Crystal	System	Theory	Remark	Result
bilayer model 2 of a-SiO2 on top of a-InGaZnO4	O vacancy (charge +2; 5.7 Å into the amorphous SiO2 from the interface; nearest its centre are Si at 1.9 Å, O at 1.9 Å and O at 2.0 Å) in a stack	PBEsol on HSE06 geometries	atoms' shifts narrowly missed their lab check; one small model of the interface; atoms move off their sites	defect-induced initial-state ΔE_B(O 1s) for one atom at a distance of 2.7 Å from the defect center 1.77 eV; defect-induced initial-state ΔE_B(Si 2p) for one atom at a distance of 2.8 Å from the defect center 2.21 eV; defect-induced initial-state ΔE_B(Si 2p) for one atom at a distance of 2.9 Å from the defect center 1.57 eV; defect-induced initial-state ΔE_B(Si 2p) for one atom at a distance of 3.0 Å from the defect center 2.06 eV; defect-induced initial-state ΔE_B(Si 2p) for one atom at a distance of 3.2 Å from the defect center 1.51 eV; defect-induced O 1s core-level binding energy shift (initial-state approximation, single atom at 3.3 Å from the defect centre, lower-valued of 2 groups there) 1.40 eV
4H-SiC(11-20) with an overlayer of SiO2	N on C's site with added H (charge 0; 2.1 Å into the 4H-SiC from the interface; nearest its centre are H at 1.0 Å, N at 1.0 Å and Si at 1.9 Å) in a stack	PBEsol on HSE06 geometries	atoms' shifts narrowly missed their lab check; one small model of the interface	defect-induced initial-state ΔE_B(O 1s) for one atom at a distance of 2.7 Å from the defect center 0.03 eV; defect-induced initial-state Si 2p binding-energy shift averaged over 2 atoms 2.9 Å from the defect center 0.03 eV; defect-induced initial-state ΔE_B(C 1s) for one atom at a distance of 3.0 Å from the defect center 0.03 eV; defect-induced initial-state ΔE_B(Si 2p) for one atom at a distance of 3.1 Å from the defect center 0.02 eV; defect-induced initial-state ΔE_B(C 1s) for one atom at a distance of 3.1 Å from the defect center 0.16 eV; defect-induced initial-state C 1s binding-energy shift averaged over 2 atoms 3.4 Å from the defect center -0.03 eV
layer of (001)-oriented m-HfO2 with an amorphous SiO2 underlayer	O vacancy (charge +2; 0.8 Å into the monoclinic HfO2 from the interface; nearest its centre are Hf at 2.1 Å, O at 2.3 Å and Hf at 2.4 Å) in a stack	PBEsol on HSE06 geometries	atoms' shifts narrowly missed their lab check; one small model of the interface	defect-induced O 1s core-level binding energy shift (initial-state approximation, single atom at 3.6 Å from the defect centre, lower-valued of 2 groups there) 0.45 eV; defect-induced initial-state O 1s binding-energy shift for one atom 3.6 Å from the defect center (higher-valued of 2 site types at that distance) 0.59 eV; defect-induced Si 2p core-level binding energy shift (initial-state approximation, single atom at 3.7 Å from the defect centre, lower-valued of 2 groups there) 0.66 eV; defect-induced initial-state Si 2p binding-energy shift for one atom 3.7 Å from the defect center (higher-valued of 2 site types at that distance) 0.72 eV; defect-induced initial-state ΔE_B(Hf 4f) for one atom at a distance of 3.8 Å from the defect center 0.57 eV